Simulation summary

## BeZr<sub>2</sub>As (P2<sub>1</sub>/m)
r²SCAN results
permittivity at 633 nm (ε1): 4.5
permittivity at 633 nm (ε2): 16

## ZnNi<sub>2</sub>Mg (I4/mmm)
r²SCAN results
permittivity at 633 nm (ε1): -8.1
permittivity at 633 nm (ε2): 14

## MgRu2Sn (P4/mmm)
r²SCAN results
permittivity at 633 nm (ε1): 3.6
permittivity at 633 nm (ε2): 8.1

## CsV2WO8 (P-3m1)
r2SCAN+U results
permittivity at 633 nm (ε1): 2.4
permittivity at 633 nm (ε2): 0.98

## La2FeCuC (P4/mmm)
r²SCAN results
permittivity at 633 nm (ε1): 1.2
permittivity at 633 nm (ε2): 16

## LaZnSn (P-6m2)
r²SCAN results
permittivity at 633 nm (ε1): 2.8
permittivity at 633 nm (ε2): 16

## IrRh<sub>4</sub>Nb<sub>5</sub> (P4/mmm)
r²SCAN results
permittivity at 633 nm (ε1): 5.2
permittivity at 633 nm (ε2): 34

## RuGe<sub>2</sub> (C2/m)
r²SCAN results
permittivity at 633 nm (ε1): 23
permittivity at 633 nm (ε2): 19

## Ti3Au2Al (P4/mmm)
r²SCAN results
permittivity at 633 nm (ε1): 0.38
permittivity at 633 nm (ε2): 17

## YSc3Au2 (Pmc21)
r²SCAN results
permittivity at 633 nm (ε1): -2.0
permittivity at 633 nm (ε2): 16

## Mg<sub>4</sub>YCa<sub>3</sub> (P4/mmm)
r²SCAN results
permittivity at 633 nm (ε1): -5.9
permittivity at 633 nm (ε2): 10

## AgAu5Zn4 (P4/mmm)
r²SCAN results
permittivity at 633 nm (ε1): -17
permittivity at 633 nm (ε2): 7.7

## Sn<sub>3</sub>MgCa<sub>4</sub> (I4/mcm)
r²SCAN results
permittivity at 633 nm (ε1): 12
permittivity at 633 nm (ε2): 18

## In<sub>5</sub>CuPtLa (Imm2)
r²SCAN results
permittivity at 633 nm (ε1): -7.6
permittivity at 633 nm (ε2): 29

## Ir<sub>5</sub>Ru<sub>3</sub> (Pmm2)
r²SCAN results
permittivity at 633 nm (ε1): -2.5
permittivity at 633 nm (ε2): 38

## RuLaSi<sub>3</sub> (I4mm)
r²SCAN results
permittivity at 633 nm (ε1): -1.9
permittivity at 633 nm (ε2): 25

## Ga<sub>2</sub>Pd<sub>2</sub>Ba<sub>3</sub> (Immm)
r²SCAN results
permittivity at 633 nm (ε1): -2.9
permittivity at 633 nm (ε2): 16

## dititanium carbide (Pbcn)
r²SCAN results
permittivity at 633 nm (ε1): 1.6
permittivity at 633 nm (ε2): 13

## HfNiGa2 (Cmcm)
r²SCAN results
permittivity at 633 nm (ε1): 0.99
permittivity at 633 nm (ε2): 22

## IrMgSr (Pnma)
r²SCAN results
permittivity at 633 nm (ε1): 0.34
permittivity at 633 nm (ε2): 17

## Sc3MgNi8 (R3m)
r²SCAN results
permittivity at 633 nm (ε1): -11
permittivity at 633 nm (ε2): 18

## PdRu<sub>5</sub>Y<sub>6</sub> (Immm)
r²SCAN results
permittivity at 633 nm (ε1): -3.2
permittivity at 633 nm (ε2): 12

## Zr<sub>2</sub>InS<sub>4</sub> (P2/m)
r2SCAN+rVV10 results
permittivity at 633 nm (ε1): 7.4
permittivity at 633 nm (ε2): 3.6

## In<sub>19</sub>Mg (P4/mmm)
r²SCAN results
permittivity at 633 nm (ε1): -42
permittivity at 633 nm (ε2): 16

## GaZn<sub>12</sub>Ag<sub>3</sub> (P4/mmm)
r²SCAN results
permittivity at 633 nm (ε1): -33
permittivity at 633 nm (ε2): 12

## AlPtTeO<sub>6</sub> (P4<sub>2</sub>nm)
r²SCAN results
permittivity at 633 nm (ε1): 2.1
permittivity at 633 nm (ε2): 1.4

## AlCu<sub>5</sub>Zr<sub>2</sub> (Pbam)
r²SCAN results
permittivity at 633 nm (ε1): -4.6
permittivity at 633 nm (ε2): 23

## Am<sub>2</sub>CeN<sub>3</sub> (Immm)
r²SCAN results
permittivity at 633 nm (ε1): 5.0
permittivity at 633 nm (ε2): 4.8

## WTe2 (C2/m)
r2SCAN+rVV10 results
permittivity at 633 nm (ε1): 13
permittivity at 633 nm (ε2): 6.6

## SnAl<sub>3</sub>Hf<sub>12</sub> (P4/mmm)
r²SCAN results
permittivity at 633 nm (ε1): -0.15
permittivity at 633 nm (ε2): 25

## Ga<sub>2</sub>Sc (I4<sub>1</sub>/amd)
r²SCAN results
permittivity at 633 nm (ε1): -3.0
permittivity at 633 nm (ε2): 30

## strontium monogermanide (Pnma)
r²SCAN results
permittivity at 633 nm (ε1): 17
permittivity at 633 nm (ε2): 12